Calculated properties

With r2SCAN+rVV10, we obtain for Pb6Bi2Se2S7 (R-3m) an electrons per atom (filled shells, Se 4p) of 4.5, a band centre from the valence band top (filled shells, Se 4p) of -2.54 eV, an electrons per atom (filled shells, S 3p) of 4.7 and a band centre from the valence band top (filled shells, S 3p) of -2.72 eV.
With r2SCAN, we obtain for MgNiRhSn (F-43m) an electrons per atom (filled shells, Sn 5p) of 3.2 and a band centre from the Fermi level (filled shells, Sn 5p) of -4.15 eV.